First-principles data

Ir-Cu compound Ir3Cu5 (No. 99); r²SCAN; theoretical energy gap: 0.0 eV
CO2 (P42/mnm), at 0.5 GPa; LDA; theoretical energy gap: 7.0 eV
Fe5PtCoNi3 (P4mm), +1.6% biaxial strain in the (001) plane, other dimensions held; GGA-PBEsol; theoretical energy gap: 0.0 eV
CdTiN2 (cadmium titanium nitride) (No. 122); DD-RSH-CAM; theoretical energy gap: 3.1 eV